Computed values

| Formula | Space group | Functional | Result |
|---|---|---|---|
| BaPtGeO6 | P312 | r²SCAN | average phonon frequency 352 cm⁻¹; TD derived from the average phonon frequency 676 K; widest gap in the phonon density of states 83 cm⁻¹; ZPE 65.5 meV/atom; cV(298 K) 0.342 J/(g K) |
| clinosafflorite (CoAs₂) | - | r²SCAN | average frequency weighted by the Co partial VDOS 256 cm⁻¹; average frequency weighted by the As partial VDOS 200 cm⁻¹ |
| SrRu₂O₈ | R-3 | r²SCAN | average phonon frequency 336 cm⁻¹; TD derived from the average phonon frequency 645 K; widest gap in the phonon density of states 441 cm⁻¹; ZPE 62.5 meV/atom; cV(298 K) 0.510 J/(g K) |
| Ba₂Mg₂CuP₃ | P6₃/mmc | r²SCAN | average frequency weighted by the Ba partial VDOS 89 cm⁻¹; average frequency weighted by the Mg partial VDOS 247 cm⁻¹; average frequency weighted by the Cu partial VDOS 112 cm⁻¹; average frequency weighted by the P partial VDOS 228 cm⁻¹ |
| Ag₃F₄ | P6₃/m | r²SCAN | average frequency weighted by the Ag partial VDOS 98 cm⁻¹; average frequency weighted by the F partial VDOS 189 cm⁻¹ |
| sarcopside-type Co3(PO4)2 | P21/c | r2SCAN+U | average frequency weighted by the Co partial VDOS 199 cm⁻¹; average frequency weighted by the P partial VDOS 633 cm⁻¹; average frequency weighted by the O partial VDOS 514 cm⁻¹ |
| Nb₂Co₇ | Fmmm | r²SCAN | average phonon frequency 188 cm⁻¹; TD derived from the average phonon frequency 360 K; ZPE 34.9 meV/atom; cV(298 K) 0.348 J/(g K) |
| spodiosite-type Ca₂CrO₄Cl | - | r2SCAN+U | average frequency weighted by the Ca partial VDOS 194 cm⁻¹; average frequency weighted by the Cr partial VDOS 397 cm⁻¹; average frequency weighted by the Cl partial VDOS 150 cm⁻¹; average frequency weighted by the O partial VDOS 429 cm⁻¹ |